Task: estimate the DFT-r2SCAN result for Yb<sub>3</sub>LaS<sub>6</sub> in P2<sub>1</sub>/m, monoclinic.
Answer: lattice parameter along the a axis 10.97 Å, cell length b 3.989 Å and cell length c 11.29 Å